Calculated properties

| Formula | Space group | Case | Functional | Remark | Result |
|---|---|---|---|---|---|
| monoclinic InAl7P4As4 | Pm, no. 6 | As_Al⁰ (site 7 of 7), supercell size: 32 atoms, reference: pure elements | r2SCAN+rVV10 | - | energy of formation 2.7 eV |
| tetragonal W3S2 | I4/mmm, no. 139 | - | HISS | - | theoretical band gap 0.0 eV |
| (110) tetragonal Rh5CoAl4 surface | P4/mmm, no. 123 | slab thickness = 8.3 Å | vdW-DF | - | net magnetic moment μ 0.3 Bohr magnetons per atom |
| Ir2CoGe4 | - | (110)-oriented slab, around 10 Å in thickness, indices relative to the ordered structure's axes, outermost Ge exchanged for Al | PBEsol | - | WF 4.5 eV |
| Sn2GeS2Se4 | - | Bi_Sn in a sheet, doped with 7.14% bismuth | HISS | - | CBM depth below vacuum 6.0 eV |
| (100) tetragonal BaCaAsF surface | P4/nmm, no. 129 | slab thickness = 9.4 Å | HSE06 | - | E_vac − E_VBM 3.3 eV |
| MgBeZnTe3 | P3m1 | (11-20) surface, 10.6 Å film | HSE06 | - | E_vac − E_VBM 5.9 eV |
| Mg2LaSnGe | - | (100)-oriented slab, roughly 9 Å in thickness, outermost Mg sites occupied by Al | HSE06 | - | theoretical band gap 0.0 eV |
| (101) tetragonal TiAu2 surface | I4/mmm, no. 139 | slab thickness = 9.5 Å | r2SCAN+D3(BJ)-ATM | - | WF 4.9 eV |
| (100) tetragonal Hf4CN surface | I41md, no. 109 | slab thickness = 11.3 Å | LDA | - | WF 3.2 eV |
| (11-20) rhombohedral Ag5Cu3 surface | R3m, no. 160 | slab thickness = 5.6 Å | PBEsol | - | theoretical band gap 0.0 eV |
| Ta4Mo | R-3m | (0001) surface, 14.1 Å film | LDA | - | theoretical band gap 0.0 eV |
| rhombohedral RbCd4P2As | R-3m, no. 166 | - | r2SCAN | - | unit cell dimension a 4.413 Å; length of lattice vector c 37.17 Å |
| (100) tetragonal NbRuNiAl surface | I-4m2, no. 119 | slab thickness = 8.0 Å | r2SCAN | - | average DOS within approximately ±0.2 eV of the Fermi level 0.762 states/eV per atom |
| KRbSn2S2O | C2/m | - | SCAN | doubtful: it includes the strain energy of another functional's geometry | ΔE_mix vs. R-3m KRbSn2O3 and R-3m KRbSn2S3 -2.789 meV/atom |
| Rh3Cu | I4/mmm | Ni substituting for Cu, 1 in 8 | r2SCAN | - | unit cell dimension a 3.744 Å; length of lattice vector c 7.539 Å; average distance from the impurity site to the 12 nearest atoms 2.642 Å; relative variation of the volume per atom -0.230 % |
| hexagonal ZrNiGa | P-62m, no. 189 | Nb_Zr, sublattice concentration 1/9 | HSE06 | - | average DOS within approximately ±0.4 eV of the Fermi level 0.311 states/eV per atom |
| monoclinic ZrRuSi | Cc, no. 9 | V_Zr⁰ (9-fold site), 36-atom supercell | r2SCAN+SOC | - | average DOS within approximately ±0.4 eV of the Fermi level 0.392 states/eV per atom |
| Ba2TiSnO6 | Fm-3m | P substituting for O, 1 in 24 | r2SCAN+D3(BJ) | doubtful: the run may have ended in a false, metastable or unconverged electronic or spin state | theoretical highest occupied to lowest unoccupied eigenvalue gap 0.000 eV |
| trigonal LiTl2TiCl6 | P-3m1, no. 164 | - | HSE06 | - | theoretical band gap 2.6 eV |
| cubic TiFe2Ga | Fm-3m, no. 225 | V_Fe⁰, 32-atom supercell | r2SCAN | doubtful: the cell may not be fully relaxed | net magnetic moment of the simulation cell (spin only) 19.73 μB; largest single-site spin moment (m_max) 2.467 μB |
| monoclinic W2S3Te | Cm, no. 8 | 2D sheet, 2 monolayers | rVV10 | doubtful | E_vac − E_VBM 5.9 eV |
| monoclinic VPt3SSe7 | Pm, no. 6 | v_Se⁰ (site 6 of 7), 24-atom supercell | HISS | - | net magnetic moment of the simulation cell (spin only) 3.867 μB; largest single-site spin moment (m_max) 1.734 μB |
| orthorhombic SrLa2Ir6Si6 | Fmmm, no. 69 | - | PBEsol | doubtful: it relaxed to a cell whose proportions differ from the given one's by over 8% | average DOS within approximately ±0.4 eV of the Fermi level 0.353 states/eV per atom; ΔE_mix vs. I4/mmm SrIr2Si2 and I4/mmm LaIr2Si2 0.122 meV/atom |
| Y3Pt2Au3 | P31m | Zr substituting for Y, 1 in 9 | PBEsol | - | substitution energy 0.6 eV |
| orthorhombic In3AlAs2Sb2 | Pmm2, no. 25 | Ge_Sb (next to 4 In), sublattice concentration 1/8 | HSE06 | - | theoretical maximum gap around the Fermi energy 0.309 eV; theoretical highest occupied to lowest unoccupied eigenvalue gap 0.000 eV |
| In6NPSb4 | Pmm2 | - | PBEsol | - | average DOS within approximately ±0.4 eV of the Fermi level 0.132 states/eV per atom |
| (110) tetragonal WRu3Si2 surface | P4/mmm, no. 123 | slab thickness = 8.1 Å | LDA | doubtful: it includes the strain energy of another functional's geometry | E_surf 2.7 J/m² |
| HfRhAl | Pnma | (100) surface, 12.6 Å film | vdW-DF3-opt1 | - | average DOS within approximately ±0.2 eV of the Fermi level 0.561 states/eV per atom |
| rhombohedral ScInO3 | R-3, no. 148 | - | HSE06 | - | theoretical maximum gap around the Fermi energy 4.510 eV; theoretical highest occupied to lowest unoccupied eigenvalue gap 4.510 eV |
| trigonal In3GaAs4 | P3m1, no. 156 | - | PBEsol | - | enthalpy of formation -0.2 eV per atom |
| CmPd3 | - | (111)-oriented slab, around 7 Å in thickness | LDA | not the ground state | average DOS within approximately ±0.2 eV of the Fermi level 0.418 states/eV per atom; spin polarization near the Fermi level 5.85 %; largest single-site spin moment (m_max) 6.617 μB |